First-principles data

Within WC, PdTiSi2 (space group P4/mmm, no. 123) ((001)-plane biaxial strain: +1%) is found to have a N(E) within ~0.2 eV of E_F of 0.478 states/eV per atom and a mean magnitude of the group velocity on the Fermi surface of 4.337 10⁵ m/s.
Within r2SCAN+D3(BJ)-ATM+SOC, Mo2W3Ta3 (space group Immm, no. 71) (+2.4% uniaxial deformation along [001]) is found to have a N(E) within ~0.2 eV of E_F of 0.480 states/eV per atom.
Within PBEsol, Ga4Zn2YCa (space group Amm2, no. 38) (same cell size and shape as CaYAu2Ga4) is found to have a N(E) within ~0.2 eV of E_F of 0.335 states/eV per atom.
Al3Au2PtZr2Hf (space group Amm2, no. 38) was studied in rSCAN, where its N(E) within ~0.2 eV of E_F equals 0.339 states/eV per atom.
Zn3SnSe3Te (space group R3m, no. 160) was studied in WC, where its N(E) within ~0.2 eV of E_F equals 0.170 states/eV per atom.
Y2La2Ge2O (space group I4/mmm, no. 139) was studied in mBEEF, where its N(E) within ~0.2 eV of E_F equals 0.953 states/eV per atom.
In2AgMnTe4 (space group I-42m, no. 121) ((001)-plane biaxial strain: -3%) was studied in PBEsol, where its N(E) within ~0.2 eV of E_F equals 0.357 states/eV per atom, its spin polarization around the Fermi energy equals -80.04 %, its maximum spin magnetic moment on a single atom equals 3.877 μ_B, its strain energy per atom equals 5.859 meV per atom and its mean biaxial stress (tension positive) equals -0.979 GPa.
Within PBEsol+SOC, Mn4YBaP4 (space group P4/mmm, no. 123) (under 4.5 GPa pressure) is found to have a N(E) within ~0.2 eV of E_F of 0.735 states/eV per atom, a maximum spin magnetic moment on a single atom of 1.320 μ_B and a magnitude of the largest atomic orbital magnetic moment of 0.014 μ_B.
Within r2SCAN, HfCu2AgSe4 (space group I-42m, no. 121) is found to have a N(E) within ~0.2 eV of E_F of 0.899 states/eV per atom.
Within LDA, AgTl5O2Te (space group P4/mmm, no. 123) is found to have a N(E) within ~0.2 eV of E_F of 0.233 states/eV per atom.
Mo4IrRhCo2 (space group P4/mmm) was studied in PBEsol, where its N(E) within ~0.2 eV of E_F equals 0.582 states/eV per atom, its G_H equals 149.2 GPa, its Hill Young's modulus E_H equals 383.7 GPa, its single-crystal elastic constant C11 equals 406.0 GPa, its single-crystal elastic constant C12 equals 270.8 GPa and its single-crystal elastic constant C13 equals 211.1 GPa.
InB4P3N2 (space group R3m, no. 160) was studied in r2SCAN+rVV10, where its N(E) within ~0.2 eV of E_F equals 0.121 states/eV per atom.